Computed values

[PBE] tetragonal InPS₄ in I4̄, tetragonal, (001) biaxial strain, ε = +1%: ε_s = 9.0